distorted, bare (100) slab of cubic TaN, Si atom (bonded to O and 3 C) of intact adsorbed SiMe3(OMe), coverage 0.65 per nm² by r2SCAN ΔSCF on r2SCAN+rVV10 geometries (remark: not checked against measurements; the thin slab distorts; the surface is metastable, as it has a lower form; the slab is probably too thin, so it may be 0.4 eV off; at best metastable, as a reacted form is lower) => initial-state part of the Si 2p3/2 shift (relative to Si bonded to O and 3 C in gaseous SiMe3(OMe), after adding the adsorbate-free surface's work function) 1.62 eV